DFT results

Within ωB97X-D3(BJ), the gas-phase silylation WH2Cp2 + SiHCl3 → WH(SiCl3)Cp2 + H2 is found to have a W-Si distance (new bond in the first product) of 2.47 Å, a W-Si Mayer bond order (new bond in the first product) of 0.98, a Hirshfeld charge on the W in the first product of 0.15 e, a H-H distance (new bond in the second product) of 0.76 Å and a H-H Mayer bond order (new bond in the second product) of 1.00.